{"compound": "IrF₃", "space_group": "R3̄c", "method": "r²SCAN", "Pugh's ductility index (B/G)": 2.27, "P-wave velocity V_P [km/s]": 3.53, "speed of sound (transverse waves) [km/s]": 1.86, "mean acoustic wave velocity [km/s]": 2.08, "Debye temperature (Θ_D) [K]": 270, "amorphous limit of the lattice thermal conductivity [W/(m·K)]": 0.77}
{"compound": "CoC₄N₆", "space_group": "Pnnm", "method": "r²SCAN", "Pugh's ductility index (B/G)": 1.60, "P-wave velocity V_P [km/s]": 4.14, "speed of sound (transverse waves) [km/s]": 2.42, "mean acoustic wave velocity [km/s]": 2.68, "Debye temperature (Θ_D) [K]": 329, "amorphous limit of the lattice thermal conductivity [W/(m·K)]": 0.85}
{"compound": "HfAu9", "space_group": "C2/m", "method": "r²SCAN", "remark": "metallic, and in good metals electrons carry most of the heat", "Pugh's ductility index (B/G)": 5.33, "P-wave velocity V_P [km/s]": 3.26, "speed of sound (transverse waves) [km/s]": 1.26, "mean acoustic wave velocity [km/s]": 1.43, "Debye temperature (Θ_D) [K]": 164, "amorphous limit of the lattice thermal conductivity [W/(m·K)]": 0.47}
{"compound": "TbNi₂P₂", "space_group": "I4/mmm", "method": "r²SCAN", "remark": "metallic, and in good metals electrons carry most of the heat", "Pugh's ductility index (B/G)": 1.70, "P-wave velocity V_P [km/s]": 5.91, "speed of sound (transverse waves) [km/s]": 3.40, "mean acoustic wave velocity [km/s]": 3.77, "Debye temperature (Θ_D) [K]": 466, "amorphous limit of the lattice thermal conductivity [W/(m·K)]": 1.2}
{"compound": "TiNi₉Zn₂", "space_group": "P4/mmm", "method": "r²SCAN", "remark": "metallic, and in good metals electrons carry most of the heat", "Pugh's ductility index (B/G)": 2.20, "P-wave velocity V_P [km/s]": 6.05, "speed of sound (transverse waves) [km/s]": 3.22, "mean acoustic wave velocity [km/s]": 3.59, "Debye temperature (Θ_D) [K]": 479, "amorphous limit of the lattice thermal conductivity [W/(m·K)]": 1.4}
{"compound": "BaMgAlGe₂", "space_group": "I4̄m2", "method": "r²SCAN", "remark": "metallic, and in good metals electrons carry most of the heat", "Pugh's ductility index (B/G)": 1.63, "P-wave velocity V_P [km/s]": 4.31, "speed of sound (transverse waves) [km/s]": 2.50, "mean acoustic wave velocity [km/s]": 2.78, "Debye temperature (Θ_D) [K]": 287, "amorphous limit of the lattice thermal conductivity [W/(m·K)]": 0.62}
{"compound": "Sc₅In₂Te₂", "space_group": "Cmce", "method": "r²SCAN", "remark": "metallic, and in good metals electrons carry most of the heat", "Pugh's ductility index (B/G)": 1.84, "P-wave velocity V_P [km/s]": 4.67, "speed of sound (transverse waves) [km/s]": 2.62, "mean acoustic wave velocity [km/s]": 2.92, "Debye temperature (Θ_D) [K]": 301, "amorphous limit of the lattice thermal conductivity [W/(m·K)]": 0.66}
{"compound": "V₆Mo", "space_group": "C2/m", "method": "r²SCAN", "remark": "metallic, and in good metals electrons carry most of the heat", "Pugh's ductility index (B/G)": 3.43, "P-wave velocity V_P [km/s]": 5.57, "speed of sound (transverse waves) [km/s]": 2.55, "mean acoustic wave velocity [km/s]": 2.88, "Debye temperature (Θ_D) [K]": 358, "amorphous limit of the lattice thermal conductivity [W/(m·K)]": 1.0}